rSCAN gives As-site Se (SeAs) (next to 6 Ba and 3 Na) in NaLiBa2As2 [P-62m, hexagonal] (1 in 12) (remark: doubtful: the moment doesn't fit the electron count, so bands are partly filled on this k-mesh) a total spin moment ms of the cell of 0.776 μ_B and a largest atomic spin magnetic moment of 0.024 μ_B.